Computed values

Compound; Space group; expt.; Theory; Result
PtTiO4; P2_1/m, monoclinic; -; r²SCAN; "density 7.39 g/cm³; energy above competing phases 52 meV/atom; cohesive energy 5.54 eV/atom"
rock-salt LaN; Fm-3m; density 6.813 g/cm³ (X-ray), cohesive energy 289 kcal/mol (six-coordinate structure); r2SCAN+rVV10; "density 6.86 g/cm³; energy above competing phases 10 meV/atom; cohesive energy 6.10 eV/atom"
BaSrV2O6; P4/mmm, tetragonal; -; r²SCAN; "density 5.97 g/cm³; energy above competing phases 41 meV/atom; cohesive energy 6.02 eV/atom; states at Fermi level 0.29 per eV per atom"
Ge2SeS; Pmc21; -; r2SCAN+D4; "density 4.70 g/cm³; energy above competing phases 23 meV/atom"
Ca2YTe3; P4/nmm, tetragonal; -; r2SCAN+rVV10; "density 4.98 g/cm³; energy above competing phases 16 meV/atom; cohesive energy 4.51 eV/atom; states at Fermi level 0.21 per eV per atom"
Zr3Ti2Ir3; P6_3/mcm, hexagonal; -; GGA-PBEsol; "density 11.29 g/cm³; states at Fermi level 0.85 per eV per atom"
Li5Cr2V5O12; P1, triclinic; -; r2SCAN+U; "density 4.55 g/cm³; energy above competing phases 11 meV/atom"
InMoO3; R-3, rhombohedral; -; r2SCAN+U; density 6.88 g/cm³